Computed values

Zr3P in Pnma / r2SCAN / perceptual lightness L* 79 / CIELAB a* 0.00 / yellowness (b*) 4 / C* (CIELAB color) 4
Ti8IrSi2 in C2/m / r2SCAN / perceptual lightness L* 78 / CIELAB a* 0.00 / yellowness (b*) 3 / C* (CIELAB color) 3
HfFeGe in I4/mmm / r2SCAN / perceptual lightness L* 74 / CIELAB a* 0.00 / yellowness (b*) 6 / C* (CIELAB color) 6
Sn4AsSeS2 in P2/m / r²SCAN+rVV10 / perceptual lightness L* 84 / CIELAB a* -2 / yellowness (b*) 0.00 / C* (CIELAB color) 2
Au3Ga2Sn in Pmma / r2SCAN / perceptual lightness L* 87 / CIELAB a* -1 / yellowness (b*) 1 / C* (CIELAB color) 1
MgNi2Sn2 in Pmmn / r2SCAN / perceptual lightness L* 76 / CIELAB a* 3 / yellowness (b*) 5 / C* (CIELAB color) 5
Y2Nb2C3 in C2/m / r2SCAN / perceptual lightness L* 71 / CIELAB a* 3 / yellowness (b*) 4 / C* (CIELAB color) 6
Ti2Nb4Mo3 in P-3m1 / r2SCAN / perceptual lightness L* 81 / CIELAB a* 0.00 / yellowness (b*) 1 / C* (CIELAB color) 1
Hf3C2 in Fddd / r2SCAN / perceptual lightness L* 72 / CIELAB a* 1 / yellowness (b*) 4 / C* (CIELAB color) 4
mercury sulfide (HgS) in P42/mnm / r²SCAN+rVV10 / perceptual lightness L* 57 / CIELAB a* 0.00 / yellowness (b*) -3 / C* (CIELAB color) 3
La7GaBi2N2 in I4/mmm / r²SCAN+rVV10 / perceptual lightness L* 67 / CIELAB a* 2 / yellowness (b*) -3 / C* (CIELAB color) 4
BaScMg2 in P4/mmm / r2SCAN / perceptual lightness L* 79 / CIELAB a* -2 / yellowness (b*) 4 / C* (CIELAB color) 4
Sc4AuSnN in Cmcm / r2SCAN / perceptual lightness L* 75 / CIELAB a* -5 / yellowness (b*) 4 / C* (CIELAB color) 7
Y6CuAg5 in Immm / r2SCAN / perceptual lightness L* 70 / CIELAB a* 6 / yellowness (b*) 8 / C* (CIELAB color) 10
Ca2PdAg in P21/m / r2SCAN / perceptual lightness L* 83 / CIELAB a* 0.00 / yellowness (b*) 12 / C* (CIELAB color) 12
La2GaAs in Cmcm / r²SCAN+rVV10 / perceptual lightness L* 70 / CIELAB a* -2 / yellowness (b*) 2 / C* (CIELAB color) 3
YAu2Si in Cmcm / r2SCAN / perceptual lightness L* 77 / CIELAB a* -2 / yellowness (b*) -1 / C* (CIELAB color) 3
Gd2Sc2Ge2O in I4/mmm / r2SCAN / perceptual lightness L* 71 / CIELAB a* 3 / yellowness (b*) 3 / C* (CIELAB color) 4
Rh3In in I4/mmm / r2SCAN / perceptual lightness L* 86 / CIELAB a* 1 / yellowness (b*) 0.00 / C* (CIELAB color) 1
CaNi2As2 in I4/mmm / r2SCAN / perceptual lightness L* 76 / CIELAB a* -8 / yellowness (b*) 13 / C* (CIELAB color) 15
Ca2PdGa5 in Cmcm / r2SCAN / perceptual lightness L* 83 / CIELAB a* -1 / yellowness (b*) 2 / C* (CIELAB color) 2
V6Mo5Pd in Immm / r2SCAN / perceptual lightness L* 83 / CIELAB a* 2 / yellowness (b*) 3 / C* (CIELAB color) 4
NdIr4B4 in P42/n / r2SCAN / perceptual lightness L* 75 / CIELAB a* 0.00 / yellowness (b*) 3 / C* (CIELAB color) 3
Mo5Rh6Pd in Immm / r2SCAN / perceptual lightness L* 86 / CIELAB a* 1 / yellowness (b*) 1 / C* (CIELAB color) 1
PdAsSe4 in P2/m / r²SCAN+rVV10 / perceptual lightness L* 74 / CIELAB a* 0.00 / yellowness (b*) 3 / C* (CIELAB color) 3
Ru4GaAl3 in Pmmm / r2SCAN / perceptual lightness L* 61 / CIELAB a* 29 / yellowness (b*) -8 / C* (CIELAB color) 30
GdNiSn in Pnma / r2SCAN / perceptual lightness L* 73 / CIELAB a* 0.00 / yellowness (b*) 3 / C* (CIELAB color) 3
RhAuAl2 in P4/mmm / r2SCAN / perceptual lightness L* 76 / CIELAB a* -1 / yellowness (b*) 1 / C* (CIELAB color) 2
Ag2In4Ga in C2/m / r2SCAN / perceptual lightness L* 92 / CIELAB a* 0.00 / yellowness (b*) 1 / C* (CIELAB color) 1
MgCu2Ga in P63/mmc / r2SCAN / perceptual lightness L* 85 / CIELAB a* -8 / yellowness (b*) 8 / C* (CIELAB color) 12
Ag3Bi4O12 in Im-3 / r2SCAN / perceptual lightness L* 58 / CIELAB a* 4 / yellowness (b*) -5 / C* (CIELAB color) 6
SmPtSn in Pnma / r2SCAN / perceptual lightness L* 71 / CIELAB a* 5 / yellowness (b*) 2 / C* (CIELAB color) 5